- ZnLa2P2Te in P-6m2, +1.5% biaxial strain in the (0001) plane: GGA-PBE theoretical bandgap 1.28 eV
- Ti3Si3N8 in P-6: GLLB-SC theoretical bandgap 3.48 eV
- AlPb2TaO6 in Pmm2, on the lattice of ScPb2TaO6: GGA-PBE theoretical bandgap 2.64 eV
- ordered In0.5Ga0.5Se in P-6m2: HSE06 hybrid DFT theoretical bandgap 1.25 eV